DFT results

| Compound | Case | Functional | Remark | O K-edge XAS peak cross-section (1st of 2 peaks) [Mb] | X-ray absorption cross-section σ at the 2nd of 2 O K-edge peaks [Mb] |
|---|---|---|---|---|---|
| amorphous InGaZnO4 quenched at 3 K/ps | O atom (of a hydroxyl; neighbours Zn at 2.13 Å (which has 5 O), In at 2.21 Å (5 O), In at 2.49 Å (6 O); H at 0.970 Å; 0.97 Å from the defect) at interstitial H (charge +1; as a hydroxyl; nearest metals Zn at 2.4 Å, Zn at 2.5 Å, In at 2.6 Å, In at 2.8 Å and Ga at 3.3 Å), broadened by 1 eV, energy scale aligned to the experimental peak of ZnO | r2SCAN with a full core hole | not checked against measurements; a learned potential made the glass | 1.34 | 0.82 |